Computed values

| Formula | Space group | Case | Theory | Remark | Result |
|---|---|---|---|---|---|
| Ti segregated to the coincidence interface between Ru(0001) and TiN(001) | - | area per solute 1.01 nm², supercell with 16:11 surface cells, rotation angle 4.3°, in-plane strains in TiN of 3.1% and -0.2% | GGA-PBEsol | the same calculation in r2SCAN missed its lab check; an idealized interface, with no sites tried inside the TiN | change in Griffith work of interfacial separation per solute atom (Rice-Wang, negative if embrittling), solute on the ruthenium fracture surface 0.27 eV |
| amorphous In-Zn oxide (In:Zn = 1:1) | - | O atom (bonded to 4 In; 2.97 Å from the defect) at interstitial H (charge -1; as H on metal; nearest metals Zn at 1.7 Å, In at 1.9 Å, Zn at 2.5 Å, Zn at 3.2 Å and In at 3.3 Å) | r²SCAN | not checked against measurements; a learned potential made the glass; usually not the lowest form at this charge; without the cell's charged background, about 0.2 eV higher per unit of positive charge; with the core hole its sign may differ | initial-state chemical shift of the O 1s binding energy from its mean in the defect-free film 0.03 eV; initial-state O 1s core-level binding energy shift relative to the same atom in the defect-free structure -0.22 eV |
| InGaZnO4 with an amorphous structure | - | O atom (bonded to 2 In, 1 Ga and 1 Zn; 3.47 Å from the defect) at an O vacancy holding two H (charge +2; as one H on metal and a hydroxyl; the missing O was bonded to 1 In, 1 Ga and 1 Zn; nearest metals Zn at 1.9 Å, Ga at 2.0 Å, In at 2.5 Å, Ga at 2.7 Å and Ga at 3.1 Å) | r²SCAN | such values missed their lab check; a learned potential made the glass | ¹⁷O QCC (C_Q) -2.90 MHz; η_Q 0.54 |
| AlHf | Cmcm | antisite disorder, S_LRO = 0.75, versus 1 for the ordered crystal and 0 for random site occupancy, static ions, orientational average | LDA + Kubo-Greenwood on PBEsol geometries | not checked against measurements; a cell changed shape, which a film might not allow | residual electrical resistivity 154 μΩ cm |
| HfF4 bulk phase | C2/c | etch reaction HfF4(s) + 2 CH3SH(g) → HfF2(SCH3)2(g) + 2 HF(g) | r2SCAN+rVV10 | - | total reaction energy per atom removed 4.56 eV |
| amorphous Si3N4 surface with 4.3 NH2 nm⁻² and 4.3 NH nm⁻² | - | reaction [CH3O3S]* + MoO2Cl2 → Cl* + [CH3O3S]MoO2Cl at a full inhibitor layer of methanesulfonic acid (bound by MeSO3H + NH2* → CH3SO3* + NH3; 3.4 per nm²), less one molecule per cell,, 10 Pa gas pressure, 1.16 nm² cell | transition-state theory on rev-vdW-DF2//r2SCAN+rVV10 | not checked against measurements; its edge-sharing tetrahedra may be unusually reactive; one patch of a glass that a learned potential made; the slab has a lower form; with estimated vibrations | log10 of the forward rate constant from the adsorbed state (s⁻¹) at 400 °C -4.7 |
| unmodified WO3(001) in the monoclinic phase | - | ordered monolayer of the sulfonic acid C10H5F17O3S (R-SO3H → RSO3* + H*, R = 1H,1H,2H,2H-perfluorodecyl, H* on a surface anion), packing density 3.69 molecules/nm², 2 per supercell | BEEF-vdW on rev-vdW-DF2 geometries | not checked against measurements; protons moved, so the layer isn't quite the equation's product | reaction energy per molecule relative to the uncoated surface and gas-phase molecules (negative = favorable) -1.82 eV |
| NiYGe3 | Cmmm | r2SCAN cell and atomic positions, with b > c > a | HSE06 | - | ρ₀λ product along a (constant mean free path approximation) 15.5 ×10⁻¹⁶ Ω m²; product of bulk resistivity and electron mean free path for current along b, with constant mean free path 59.5 ×10⁻¹⁶ Ω m²; ρ₀λ product along c (constant mean free path approximation) 17.1 ×10⁻¹⁶ Ω m²; product of bulk resistivity and electron mean free path ρ_0λ (constant λ, conductivity averaged over directions) 21.5 ×10⁻¹⁶ Ω m² |
| gaseous FeF(CO)4 | - | name: tetracarbonylfluoroiron | B2GP-PLYP-D3(BJ)//ωB97X-D3(BJ) | not checked against measurements; a ground state's spin is unsure | first adiabatic ionization energy 8.56 eV |
| the reaction Mo(EtCp)2* + O* → Mo(cyclo[C(CH2CH2)CHCHCHCH])(EtCp)* + OH* on Mo(110) | - | - | harmonic transition-state theory on rev-vdW-DF2 | this method missed its lab check on barriers | log10 k_fwd (s⁻¹ per site, unit coverages) at 200 °C -2.8; log10 k_fwd (s⁻¹ per site, unit coverages) at 300 °C -0.2; log10 k_fwd (s⁻¹ per site, unit coverages) at 400 °C 1.7; log10(k_rev/s⁻¹) at 300 °C, per site at unit coverages 5.9 |
| Si–Si backbond rupture by OH⁻ in an aqueous medium at a Si(100) site modeled as SiF2-Si on an edge of a Si10 cage with H termination | - | associative attack at 1 molar etchant, with 3 more water molecules included explicitly | ωB97M-V/SMD//B3LYP-D4 | this method missed its lab check; rough, as its top isn't a saddle | Gibbs free energy barrier at 25 °C (largest rise from the reactants or any preceding minimum) 38.6 kJ/mol; log10 k (Eyring, per bond, k in s⁻¹, 25 °C, 1 M etchant) 6.0; log_10 of the second-order transition-state theory rate constant per bond in M⁻¹ s⁻¹ (25 °C, dilute limit) 6.0 |
| Zr at the coincidence interface of Cu(111) with N-terminated WC-type TaN(0001) | - | one solute atom per 0.66 nm², matched at 4:3 surface cells, rotated by 30°, TaN strained by -0.6% and -0.6% | GGA-PBEsol | the same calculation in r2SCAN missed its lab check; an idealized interface, with no sites tried inside the TaN; the two sides sheared, so it depends on the coverage; the fracture surfaces are metastable | Rice-Wang change in cleavage work per impurity atom (negative when embrittling), impurity left on the TaN side of the cleaved interface -1.30 eV |
| Cu (fcc)/NbSi2 (C40) interface in the (111)/(0001) orientation | - | bottom layer named first, 4:1 surface-cell coincidence, residual strain ≤ 2.7%, close-packed rows at 28° to those of the preceding crystal | r²SCAN | an idealized interface | interlayer distance, lower Cu to upper NbSi2 2.11 Å; shortest Cu-Si distance between the lower Cu and the upper NbSi2 2.39 Å; shortest Cu-Nb distance between the lower Cu and the upper NbSi2 2.51 Å |
| Cu(100)-supported Mo4 cluster | - | lowest-energy non-flat-lying structure | r2SCAN+rVV10 | - | min. d(Mo–Mo), intracluster 2.11 Å; shortest interatomic distance to Cu in the surface 2.47 Å; net Bader charge of the cluster 0.88 e; net spin magnetization of the cluster by Hirshfeld partitioning 0.6 Bohr magnetons; cluster–substrate binding energy excluding the relaxation of the detached cluster (positive = bound) 7.97 eV |
| a free-standing (111) film of 5 cation layers cut from polar orthorhombic (Pca21) ZrO2 | - | polar axis c, with 2 × (F⁻ added on the positive face and O replaced by F on the negative face) per 46 Å² cell | LDA on r2SCAN+rVV10 geometries | not checked against measurements | E_rel of the parent crystal (reference: bulk monoclinic P21/c) 40.1 meV per cation; vacuum level (VL) offset of the +P face with respect to the −P face 0.01 eV |
| second intermediate in the aqueous cleavage of the Si-O bond of Si(OH)2-O in the ring Si(OH)2O(SiH2O)3 (a cluster model of SiO2) by water (helped by H3PO4) | - | 3 further explicit waters, etchant at 1 mol/L, associative path; at this point: adduct | B3LYP-D4/C-PCM | - | Si–O distance to the leaving group 2.008 Å |
| H-covered Ge(111) surface | - | band of the wag of AsH2 bonded to Ge (one mode per cell) at the reacting site after the step AsH3(g) + H* → AsH2* + H2(g) (at a surface Ge atom), cell area 1.2 nm² | GGA-PBEsol | not checked against measurements; the product may have lower forms | IR intensity per cell with the field normal to the surface 2.1 km/mol |
| Ca/Ge co-substituted wurtzite AlN with cation-site fractions of 4.17% Ca and 4.17% Ge | - | fully relaxed, single Al44Ca2Ge2N48 SQS | r²SCAN | the same calculation in r2SCAN+rVV10 missed its lab check | ordinary component of the high-frequency dielectric tensor, E ⊥ c 4.30; ion-clamped dielectric constant parallel to c 4.47 |
| Hf(MeCp)2Me(OMe) adsorbed on dried amorphous SiO2, with strained, exposed Si and 1.4 free OH per nm² | - | adsorbed as the whole molecule, 0.69 per square nanometre | HSE06-D3//r2SCAN+rVV10 | the same calculation in r2SCAN+rVV10 missed its lab check; one small patch, and a learned potential made the glass; the surface is metastable, as it has a lower form | adsorption energy (negative if bound) -2.24 eV |
| gas-phase reaction Hf(N(CH3)2)3Cp + cyclo[OSiH2OSiH2] → Hf(OSiH2OSiH2N(CH3)2)(N(CH3)2)2Cp | - | second reactant: a molecular model of a siloxane ring of two Si; surface modeled: silica | transition-state theory with Eckart tunneling on PBE0-D3(BJ)//ωB97X-D3(BJ) | not checked against measurements; in ωB97M-V at 300 °C it's limited by collisions, so only an upper bound; overstated, as the saddle lies below the reactants | log₁₀[k_∞(100 °C)/(cm³ molec⁻¹ s⁻¹)] -9.6; log₁₀[k_∞(200 °C)/(cm³ molec⁻¹ s⁻¹)] -9.5; log₁₀[k_∞(300 °C)/(cm³ molec⁻¹ s⁻¹)] -9.5; log₁₀[k_∞(400 °C)/(cm³ molec⁻¹ s⁻¹)] -9.5 |
| the hcp Ru(0001) / about 10 Å of melt-quenched W2C / hcp Ru(0001) junction | - | the lowest in energy of 3 small samples, listed from the bottom up, close-packed rows parallel | r2SCAN + Landauer transport | this method missed its lab check on sharp joins of pure metals; a learned potential made the glass; the film has reacted with the leads | specific resistance 2.26 fΩ m²; mean electron reflection probability 79.3 %; Landauer conductance per unit area 0.3509 ×10¹⁵ S/m² |
| pseudomorphic Pd/TiN(100) with a clean substrate surface | - | 1 ML | r2SCAN+rVV10 | - | work function, φ 4.78 eV; shortest interfacial bond length to substrate N 2.07 Å; mean Bader charge per first-layer atom -0.19 e; unsigned Hirshfeld spin moment per atom in the outermost layer 0.00 Bohr magnetons; E_d − E_F of the surface layer -2.11 eV |
| t-phase Hf0.5Zr0.5O2 (P42/nmc) with 6.25% Ga (cation-site basis) and 1.56% compensating O vacancies (O-site basis) | - | polar-phase (001) in-plane lattice, ε_∥ = -2%, this phase in its lowest-energy epitaxial orientation, single quasirandom Hf15Zr15Ga2O63 supercell | LDA | the same calculation in r2SCAN+rVV10 missed its lab check; the tetragonal cell is distorted, and is tetragonal only on average | relative energy with respect to the ferroelectric Pca2_1 film -8.0 meV per formula unit |
| Si(110) surface with all other sites capped by H | - | band of the rock of SiH3 bonded to Ge (4 modes per cell) at the reacting site after the step Si2H6(g) → SiH3* + SiH3* (at two bonded surface atoms (bare Ge and bare Ge)), cell area 1.3 nm² | r2SCAN+rVV10 | not checked against measurements; this method's intensities are noisy on Si and Ge, and weak ones by twofold or more; the product may have lower forms | IR intensity per cell with the field normal to the surface 2.4 km/mol |